Computed values

Task: estimate the r²SCAN result for Cu4MnHf (space group F-43m, cubic).
Answer: imaginary dielectric function ε2 (interband only) at 3 eV 13 and imaginary dielectric function ε2 (interband only) at 5 eV 7.1

Q: What does r²SCAN give for Sn3InSr4 (space group Pmm2, orthorhombic)?
A: The imaginary dielectric function ε2 (interband only) at 3 eV is 10 and the imaginary dielectric function ε2 (interband only) at 5 eV is 5.2.

Q: What does r²SCAN give for InAgSr2 (space group Fm-3m, cubic)?
A: The imaginary dielectric function ε2 (interband only) at 0.5 eV is 79, the imaginary dielectric function ε2 (interband only) at 0.75 eV is 18, the imaginary dielectric function ε2 (interband only) at 1 eV is 8.6, the imaginary dielectric function ε2 (interband only) at 1.25 eV is 6.3, the imaginary dielectric function ε2 (interband only) at 1.5 eV is 6.2 and the imaginary dielectric function ε2 (interband only) at 2 eV is 9.8.

Q: What does r²SCAN give for In4ZnAu3Sr2 (space group P-4m2, tetragonal)?
A: The imaginary dielectric function ε2 (interband only) at 3 eV is 7.5 and the imaginary dielectric function ε2 (interband only) at 5 eV is 4.8.

Task: estimate the r²SCAN result for Ta2NbRh3 (space group Pmma).
Answer: imaginary dielectric function ε2 (interband only) at 3 eV 19 and imaginary dielectric function ε2 (interband only) at 5 eV 14

Task: estimate the r²SCAN result for Zn15Pt2Ca2 (space group R-3m, rhombohedral).
Answer: imaginary dielectric function ε2 (interband only) at 0.5 eV 165, imaginary dielectric function ε2 (interband only) at 0.75 eV 103, imaginary dielectric function ε2 (interband only) at 1 eV 67, imaginary dielectric function ε2 (interband only) at 1.25 eV 43, imaginary dielectric function ε2 (interband only) at 1.5 eV 27 and imaginary dielectric function ε2 (interband only) at 2 eV 15

Q: What does r²SCAN give for Cu3SrGe2 (space group C2/m, monoclinic)?
A: The imaginary dielectric function ε2 (interband only) at 3 eV is 10 and the imaginary dielectric function ε2 (interband only) at 5 eV is 7.0.

Q: What does r²SCAN give for CuNiSe2 (space group P-1)?
A: The imaginary dielectric function ε2 (interband only) at 3 eV is 5.7 and the imaginary dielectric function ε2 (interband only) at 5 eV is 7.6.

Task: estimate the r²SCAN result for Ag4CuS2 (space group R-3m, rhombohedral).
Answer: imaginary dielectric function ε2 (interband only) at 0.5 eV 1.2, imaginary dielectric function ε2 (interband only) at 0.75 eV 2.2, imaginary dielectric function ε2 (interband only) at 1 eV 4.8, imaginary dielectric function ε2 (interband only) at 1.25 eV 6.2, imaginary dielectric function ε2 (interband only) at 1.5 eV 6.2 and imaginary dielectric function ε2 (interband only) at 2 eV 7.3

Task: estimate the r²SCAN result for TaZn2Ga (space group P4/mmm).
Answer: imaginary dielectric function ε2 (interband only) at 3 eV 17 and imaginary dielectric function ε2 (interband only) at 5 eV 13

Task: estimate the r²SCAN result for Ga2ZnCuLi4 (space group P-4m2, tetragonal).
Answer: imaginary dielectric function ε2 (interband only) at 0.5 eV 60, imaginary dielectric function ε2 (interband only) at 0.75 eV 27, imaginary dielectric function ε2 (interband only) at 1 eV 11, imaginary dielectric function ε2 (interband only) at 1.25 eV 6.3, imaginary dielectric function ε2 (interband only) at 1.5 eV 3.5 and imaginary dielectric function ε2 (interband only) at 2 eV 1.5

Task: estimate the r²SCAN result for AlNi4As3 (space group P-6m2, hexagonal).
Answer: imaginary dielectric function ε2 (interband only) at 3 eV 9.6 and imaginary dielectric function ε2 (interband only) at 5 eV 9.1